According to revPBE, cubic ScGaO<sub>3</sub> (Pm-3m) has a mean density of states in a window of roughly ±0.2 eV centred on E<sub>F</sub> of 1.000 states/eV per atom, an isotropic shear modulus μ (Hill approximation) of 21.13 GPa, an isotropic Young's modulus in the Voigt–Reuss–Hill (VRH) scheme of 59.20 GPa, a c<sub>11</sub> of 188.7 GPa, a c<sub>12</sub> of 54.60 GPa and a c<sub>44</sub> of 7.17 GPa. At the WC level, FeCoPtMn (Pmmm) (remark: not the ground state) shows a mean density of states in a window of roughly ±0.2 eV centred on E<sub>F</sub> of 1.526 states/eV per atom, an average band velocity magnitude at E<sub>F</sub> of 2.580 10⁵ m/s, a spin polarization around the Fermi energy of 44.23 % and a maximum spin magnetic moment on a single atom of 2.027 μ_B. At the vdW-DF-C09 level, orthorhombic ZrWMo (Imma) (-0.5% isotropic strain within the (001) plane) shows a mean density of states in a window of roughly ±0.2 eV centred on E<sub>F</sub> of 0.505 states/eV per atom, a total energy per atom referenced to zero strain of 0.798 meV atom⁻¹ and an average in-plane stress (tensile positive) of -1.430 GPa. According to r²SCAN, CrB-type ZrNi (under 15 GPa) has a mean density of states in a window of roughly ±0.2 eV centred on E<sub>F</sub> of 0.567 states/eV per atom and an average band velocity magnitude at E<sub>F</sub> of 3.521 10⁵ m/s.